First-principles data

DFT (PBEsol) gives RbKMgH4 in I4mm an elastic constant C$_{33}$ of 36.60 GPa, an elastic constant C$_{44}$ of 12.21 GPa, a ν (Hill average) of 0.202, a v$_{L}$ (polycrystal) of 4.418 km/s, a transverse acoustic velocity v$_{T}$ in polycrystalline form of 2.700 km/s and a Debye temperature from elastic constants of 351.1 K.